Calculated properties

| compound | case | functional | remark | Voronoi atomic spin population ρ [electrons] |
|---|---|---|---|---|
| elemental silicon-I | Ta(i) center, charge +1, spin 1, about C3v symmetry, nucleus: Si with 4 Si at 2.33 to 2.44 Å and 1 Ta at 2.49 Å, 2.49 Å from the atom with the most spin, mean of 3 alike | PBEsol on HSE06 geometries | the ground state is unsure; sensitive to the k-mesh | 0.050 |